Task: estimate the DFT (r2SCAN) result for LiVO$_2$(TeO$_3$) (P2$_1$2$_1$2$_1$).
Answer: high-frequency relative permittivity 4.39, ionic contribution to the dielectric constant 11.8, real part of the refractive index 2.10, refractive index anisotropy (Δn) 0.141, below-bandgap Fresnel reflectance 0.125 and optical polarizability 13.0 Å³ per formula unit